First-principles data

Crystal & Symmetry & Theory & Volume per atom [Å³ per atom] \\
\hline
Zr₆AlS₂ & Pnnm, orthorhombic & DFT-r2SCAN & 19.7 \\
CsOsOBr₄ & C2/m, monoclinic & r²SCAN+rVV10 & 27.4 \\
Cs₃Rb₂AgCl₆ & C2/m, monoclinic & r²SCAN+rVV10 & 34.6 \\
LiTl₂LaCl₆ & P2₁/c, monoclinic & r²SCAN+rVV10 & 27.8 \\